Computed values

We ran r²SCAN on Nb19Ge5 (Pmmm) (spin-orbit: if heavy) and found that its logarithmic mean energy of the phonons that couple in r2SCAN, with any correction for spin-orbit coupling is 17.5 meV, its London penetration depth without defects in r2SCAN, with any correction for spin-orbit coupling is 130 nm, its coherence length without defects in r2SCAN, with any correction for spin-orbit coupling is 4 nm, its spread of the superconducting gap over the Fermi surface in r2SCAN, with any correction for spin-orbit coupling is 33 % and its product of λ and the phonons' mean square energy in r2SCAN, with any correction for spin-orbit coupling is 526 meV². We ran r²SCAN on a (111) slab of CuAlO2 (I-42d) and found that its surface energy is 1.37 J/m2. When the (100) surface of PtSnS4 (P2/m) is calculated with r2SCAN+rVV10, the surface energy is 0.17 J/m2. When LaCo4Sn3Sb9 (R3) (temperature: 600, bands: hse06, carriers: electrons, doping: 19) is calculated with strained cells' levels (r2SCAN, without spin-orbit coupling), the electrons' deformation potential is 1.6 eV. When Ca4(O2)F6 (P63/mmc) is calculated with HSE06, the calculated least direct gap is 6.44 eV. When the (11-1) surface of Hg3Ga2S2Cl4 (C2/m) is calculated with r²SCAN, the surface energy is 0.06 J/m2. We ran r²SCAN on the (120) surface of LiPd3H4 (Pbam) and found that its surface energy is 0.76 J/m2. We ran r2SCAN+rVV10 on NiNb8PTe8 (Pba2) and found that its density is 6.60 g/cm³, its energy above competing phases is -17 meV/atom, its cohesive energy is 5.23 eV/atom and its states at Fermi level is 0.50 per eV per atom. When MgS2 (Pa-3) (wavelength: 193) is calculated with HSE06 with independent particles, the absorption coefficient at 193 nm on HSE06's bands is 25.15 per μm, the electronic permittivity by independent particles on HSE06's bands is 5.03 and the Abbe number on HSE06's bands is 21.1. We ran r²SCAN on ThRu2P2 (P3221) and found that its shear modulus is 69 GPa and its Young's modulus is 183 GPa. When La2Ni2I (P-6m2) is calculated with r²SCAN, the volume is 26.1 Å³/atom. We ran HSE06 on KMgAlP2 (P2/m) and found that its volume is 23.3 Å³/atom. We ran r2SCAN+rVV10 on ordered GeSe0.75S0.25 (R3m) (temperature: 300) and found that its lattice thermal conductivity along c at 300 K by the Boltzmann equation in r2SCAN is 0.58 W/(m K). We ran PBEsol on ScTi3Zn4 (Im-3m) and found that its shear modulus is 50 GPa and its Young's modulus is 131 GPa. We ran r2SCAN+rVV10 on MgSn3Ge4Te8 (R3m) and found that its static dielectric constant is 467.7. We ran r²SCAN on NaSmRhTaO6 (P21/m) (remark: 4f moments left out) and found that its net magnetic moment is 0.00 μB/atom.